Mg-Cu-Ga compound Mg<sub>4</sub>CuGa [I422, tetragonal], (100)-oriented surface, terminated by 2 Mg over CuGa by r2SCAN -> surface energy per unit area 0.9 J m⁻²
In<sub>3</sub>GaP<sub>4</sub> (indium gallium phosphide) [P-43m, cubic], (210)-oriented surface, terminated by half a plane of InGa over P by r2SCAN -> scalar surface stress ½ Tr f (positive if tensile) 0.8 N/m
Ba<sub>2</sub>HfO<sub>4</sub> (barium hafnium oxide) [I4/mmm, tetragonal], Sm<sub>Ba</sub>, in the growth that favours it most by r²SCAN with HSE06 band edges (remark: further charges may be stable) -> formation energy (E<sub>F</sub> = E<sub>g</sub>/2) -0.42 eV
CaZnOS [P6<sub>3</sub>mc, hexagonal], H<sub>i</sub>, in the growth that favours it most by r²SCAN with HSE06 band edges -> ΔE<sub>f</sub>(q = +1) with the Fermi energy at the VBM -0.69 eV, ΔE<sub>f</sub>(q = -1) with the Fermi energy at the VBM 4.78 eV
ordered inverse spinel Mg<sub>2</sub>TiO<sub>4</sub>, V<sub>O</sub>, site 8d at 0.03 0.26 0.75, in the growth that favours it most by r²SCAN with HSE06 band edges (remark: further charges may be stable) -> formation energy (E<sub>F</sub> = E<sub>g</sub>/2) -0.45 eV
BaTiV<sub>2</sub>O<sub>8</sub> (barium titanium vanadium oxide) [P-3m1, trigonal], (10-12)-oriented surface, terminated by O over O, from the bulk band edges by r2SCAN -> electron affinity 5.0 eV
Cs<sub>2</sub>PtC<sub>2</sub> (cesium platinum carbide) [P-3m1, trigonal], P<sub>C</sub> by DD-RSH-CAM -> (+/0) level relative to the valence band maximum 1.46 eV, (+/0) level's depth below the conduction band minimum 1.09 eV, (0/-) level relative to the valence band maximum 2.34 eV, (0/-) level's depth below the conduction band minimum 0.21 eV
PdAuF<sub>4</sub> (palladium gold fluoride) [C2/c, monoclinic], (11-1)-oriented surface, terminated by F over F and PdF by r2SCAN -> workfunction 6.7 eV
BaC<sub>2</sub> (barium carbide) [C2/c, monoclinic], (10-1)-oriented surface, terminated by C over Ba by r2SCAN -> out-of-plane displacement of outer carbon atoms (positive away from the slab centre) -0.19 Å
HfSiO4 [I41/amd], vacancy of Hf next to interstitial H by r2SCAN (remark: the host may rearrange around v_Hf–H_i(+1)) -> metastable (+/0) level relative to the valence band maximum 0.52 eV
Y<sub>2</sub>O<sub>2</sub>(CN<sub>2</sub>) [P-3m1, trigonal], (01-11)-oriented surface, terminated by O over N, from the bulk band edges by HSE06 -> electron affinity 1.2 eV
Hg<sub>2</sub>GeO<sub>4</sub> [Fddd, orthorhombic], N<sub>O</sub> by HSE06 -> (+/0) level relative to the valence band maximum 0.51 eV, (+/0) level's depth below the conduction band minimum 1.78 eV, (0/-) level relative to the valence band maximum 1.66 eV, (0/-) level's depth below the conduction band minimum 0.63 eV
Zr<sub>5</sub>FeSb<sub>3</sub> (zirconium iron antimonide) [P6<sub>3</sub>/mcm, hexagonal], (10-11)-oriented surface, terminated by Zr (out of ZrFe) over Sb, Zr, ZrSb, Zr, Sb, Zr, ZrFe, Sb, Zr, ZrSb, Zr, Sb, ZrFe, Zr, Sb, Zr, ZrSb, Zr, Sb, Zr, ZrFe and Sb and, on the other side, terminated by Zr over Fe (out of ZrFe) and Sb by r2SCAN -> mean surface energy γ 1.53 J m⁻², mean direction-averaged surface stress (tensile positive) 1.6 N/m
Mg<sub>2</sub>Si<sub>2</sub>AsP<sub>3</sub> [C2, monoclinic], Nb<sub>Si</sub> by r²SCAN with HSE06 band edges -> (+/0) level relative to the valence band maximum 0.96 eV, (+/0) level's depth below the conduction band minimum 0.97 eV, (0/-) level relative to the valence band maximum 1.88 eV, (0/-) level's depth below the conduction band minimum 0.05 eV
VF4 [P21/c], (31-1) surface, ending in F (out of V2F2) over 2 F, F, V2F (out of V2F2) and F by r²SCAN+U+rVV10 -> E<sub>SS</sub> − E<sub>V</sub> (filled surface states) 1.09 eV, scalar surface stress ½ Tr f (positive if tensile) -0.1 N/m
MgNi2O4 [I41/amd], (110) surface, ending in Mg over 2 O by r2SCAN -> workfunction 4.4 eV
AgCuGa<sub>2</sub>Se<sub>4</sub> (silver copper gallium selenide) [I-4, tetragonal], Si<sub>Ga</sub>, site 2b at 0 0 0.5, in the growth that favours it most by r²SCAN with HSE06 band edges -> ΔE<sub>f</sub>(q = +1) with the Fermi energy at the VBM -0.23 eV, ΔE<sub>f</sub>(q = 0) with the Fermi energy at the VBM 1.06 eV, ΔE<sub>f</sub>(q = -1) with the Fermi energy at the VBM 3.12 eV
NdP3O9 [C2221], (001) surface, ending in half a plane of O over O and PO3, from the bulk band edges by HSE06 (remark: 4f levels left out) -> E<sub>vac</sub> − E<sub>VBM</sub> 8.6 eV
Ba<sub>6</sub>SrZr(BO<sub>3</sub>)<sub>6</sub> [R-3, rhombohedral], Li<sub>Sr</sub> by HSE06 (remark: further charges may be stable) -> (0/-) level relative to the valence band maximum 0.86 eV, (0/-) level's depth below the conduction band minimum 5.02 eV
orthorhombic ZnGeN2 [Pna21], Zn on Ge's site by r²SCAN with HSE06 band edges -> unpaired-electron count n<sub>unp</sub> at a net charge of -1 1, unpaired-electron count n<sub>unp</sub> at a net charge of -2 0.00
BaCu<sub>8</sub>P<sub>4</sub> (barium copper phosphide) [I4/m, tetragonal], (310)-oriented surface, terminated by Cu over Cu and Cu by r2SCAN -> surface energy per unit area 0.8 J m⁻²
Cu<sub>3</sub>V<sub>2</sub>O<sub>9</sub>(O<sub>2</sub>) [C2/m, monoclinic], (001)-oriented surface, terminated by half a plane of O over O, 3 Cu, O, O, 2 O, V and O and, on the other side, terminated by half a plane of O over 2 O, V and O by r2SCAN -> mean surface energy γ 0.57 J m⁻², mean direction-averaged surface stress (tensile positive) -0.4 N/m
Ga<sub>4</sub>Sb<sub>3</sub>As (100) surface [P-43m, cubic], terminated by half a plane of SbAs over 2 Ga, from the bulk band edges by r²SCAN+rVV10 -> E<sub>vac</sub> − E<sub>VBM</sub> 4.8 eV
MgZn2O3 [Imm2], Al on Zn's site by HSE06 -> (+/0) level relative to the valence band maximum 3.14 eV, (+/0) level's depth below the conduction band minimum 0.06 eV
CaHg<sub>3</sub>Br<sub>8</sub> (calcium mercury bromide) [R-3m, rhombohedral] by r²SCAN+rVV10 -> formation energy relative to the convex hull 25 meV atom⁻¹, cohesive energy per atom 2.31 eV atom⁻¹, ρ<sub>calc</sub> 5.89 g/cm3, formation energy E<sub>f</sub> calculated with spin–orbit coupling (SOC) -0.948 eV atom⁻¹
hexagonal YSi<sub>2</sub>, indium dissolved at low concentration by r2SCAN (remark: it replaces Si; with a chemical potential of 0.0 eV for the replaced atom) -> heat of solution ΔH<sub>sol</sub> from the pure element 0.52 eV
GaAlO<sub>3</sub> (gallium aluminum oxide) [Pna2<sub>1</sub>, orthorhombic], (100)-oriented surface, terminated by 2 O (out of Ga<sub>2</sub>Al<sub>2</sub>O<sub>3</sub>) over Ga<sub>2</sub>Al<sub>2</sub>O (out of Ga<sub>2</sub>Al<sub>2</sub>O<sub>3</sub>) and 6 O, from the bulk band edges by HSE06 -> electron affinity 3.0 eV
Sr<sub>2</sub>SnS<sub>5</sub> (strontium tin sulfide) [P2<sub>1</sub>2<sub>1</sub>2, orthorhombic], (100)-oriented surface, terminated by half a plane of Sr<sub>2</sub>S<sub>2</sub> over S, from the bulk band edges by HSE06 -> electron affinity 3.1 eV
CoPt5 [Cmmm] by r2SCAN -> N(E<sub>F</sub>) including spin-orbit coupling 1.14 per eV per atom, atomisation energy per atom including spin-orbit effects 5.14 eV atom⁻¹
NiPSe<sub>3</sub> (131) surface [C2/m, monoclinic], terminated by P over Ni<sub>2</sub>Se<sub>6</sub>, from the bulk band edges by r²SCAN+rVV10 -> electron affinity 4.5 eV
cubic GaAs, Si<sub>Ga</sub>-Si<sub>Ga</sub> by HSE06 -> binding energy of the complex for E<sub>F</sub> at the VBM (positive = bound) -0.31 eV, binding energy of the complex for E<sub>F</sub> at midgap (positive = bound) -0.31 eV, binding energy of the complex for E<sub>F</sub> at the CBM (positive = bound) -0.31 eV, binding energy of the complex for neutral defects (positive = bound) -0.31 eV
NbPd2 [Immm], dilute Si solute by r2SCAN (remark: it replaces Pd) -> enthalpy of dissolution per solute atom at saturation 0.85 eV, solute-induced volume change -1.3 Å³ per solute atom